Computed values

At the r2SCAN+rVV10 level, Co1 Cs2 O3 (space group C2/m) shows a calculated band gap of 1.1 eV.